DFT results

DFT (PBEsol) predicts that Zr substituting for Ni at the Σ5 (310)[001] symmetric tilt grain boundary in CsCl-type NiAl (one Zr atom per 0.52 nm² of boundary, pulled along its normal at 0 K with the lateral lattice held, 112-site bicrystal 5.7 Å across at its narrowest with boundaries 13 Å apart, strain counted from the clean bicrystal's length, tension positive) (remark: not fully relaxed) has a normal stress σ at a strain of 18% of 12.6 GPa and a normal stress σ at a strain of 27% of 12.7 GPa.

DFT (PBEsol) gives the Σ59 (553)[1-10] symmetric tilt grain boundary in fcc Cu (pulled along its normal at 0 K with the lateral lattice held, 50-site bicrystal 2.5 Å across at its narrowest with boundaries 12 Å apart, 450 eV cutoff, strain counted from the clean bicrystal's length, tension positive) a normal stress σ at a strain of 0% of 0.2 GPa, a normal stress σ at a strain of 3% of 5.9 GPa, a normal stress σ at a strain of 6% of 9.8 GPa, a normal stress σ at a strain of 9% of 13.1 GPa, a normal stress σ at a strain of 12% of 15.3 GPa and a normal stress σ at a strain of 15% of 17.5 GPa.